With DFT (r2SCAN), we obtain for UVSe3 [Pnma, no. 62] a vibrational free energy (50 K) of 25 meV/atom, a vibrational free energy (100 K) of 20 meV/atom, a vibrational free energy (200 K) of -2 meV/atom, a vibrational free energy (298 K) of -36 meV/atom, a vibrational free energy (600 K) of -184 meV/atom and a vibrational free energy (1000 K) of -440 meV/atom.

With HSE06 + spin-orbit coupling, we obtain for IrSbP [P21/c] a undoped Seebeck coefficient (900 K) of 429 μV/K.

With HSE06 + spin-orbit coupling, we obtain for free holes in cesium diuranate [C2/m, no. 12] a Seebeck coefficient at 300 K (doping 1e+18 per cm³) of 607 μV/K, a Seebeck coefficient at 300 K (doping 1e+19 per cm³) of 409 μV/K, a Seebeck coefficient at 300 K (doping 1e+20 per cm³) of 217 μV/K and a Seebeck coefficient at 300 K (doping 1e+21 per cm³) of 55 μV/K.

Calculations on Ag2CdO4 [I41/amd, no. 141] (at 600 K) with DFT (r2SCAN) yield a lattice thermal conductivity within one 100 nm grain (a) of 7.5 W/(m K), a lattice thermal conductivity within one 100 nm grain (b) of 7.5 W/(m K) and a lattice thermal conductivity within one 100 nm grain (c) of 0.81 W/(m K).

Calculations on K2S5 [P212121] with r²SCAN+rVV10 and r²SCAN yield a strongest infrared line of 480 cm-1, a strongest infrared line's intensity of 73.3 km/mol, a total infrared intensity of 593 km/mol and a highest polar longitudinal frequency of 502 cm-1.

With DFT (r2SCAN), we obtain for TbBS3 [Pna21] (at 600 K) a lattice thermal conductivity within one 100 nm grain (a) of 0.94 W/(m K), a lattice thermal conductivity within one 100 nm grain (b) of 0.80 W/(m K) and a lattice thermal conductivity within one 100 nm grain (c) of 1.0 W/(m K).

With HSE06 + spin-orbit coupling, we obtain for Ta2PdS6 [C2/m, no. 12] a undoped Seebeck coefficient (third, 300 K) of 297 μV/K, a undoped Seebeck coefficient (third, 600 K) of 37 μV/K and a undoped Seebeck coefficient (third, 900 K) of -79 μV/K.

Calculations on Sc2V4O9 [P2/c, no. 13] with r²SCAN+U yield a vibrational free energy (50 K) of 70 meV/atom, a vibrational free energy (100 K) of 69 meV/atom, a vibrational free energy (200 K) of 63 meV/atom, a vibrational free energy (298 K) of 50 meV/atom, a vibrational free energy (600 K) of -25 meV/atom and a vibrational free energy (1000 K) of -180 meV/atom.

Calculations on PbTi2O6 [C2/m, no. 12] with DFT (r2SCAN) yield a mean phonon frequency (Pb) of 116 cm-1, a mean phonon frequency (Ti) of 315 cm-1 and a mean phonon frequency (O) of 419 cm-1.

With DFT (r2SCAN), we obtain for anti-Ruddlesden–Popper Ca4As2O a strongest infrared line of 429 cm-1, a strongest infrared line's intensity of 1373 km/mol, a total infrared intensity of 4053 km/mol and a highest polar longitudinal frequency of 471 cm-1.

Calculations on MoO3 [Pc] with r²SCAN and r²SCAN+rVV10 (remark: signs depend on the cell's orientation) yield an ions' part of the Pockels coefficient (r11) of -27.2 pm/V, an ions' part of the Pockels coefficient (r42) of 22.8 pm/V, an ions' part of the Pockels coefficient (r33) of 20.8 pm/V, an ions' part of the Pockels coefficient (r23) of 14.4 pm/V, an ions' part of the Pockels coefficient (r13) of -7.85 pm/V and an ions' part of the Pockels coefficient (r31) of 5.69 pm/V.

With DFT (r2SCAN), we obtain for SrAlGeH [P3m1] a rms displacement at 298 K (H, c) of 0.138 Å and a rms displacement at 298 K (H, perpendicular to c) of 0.156 Å.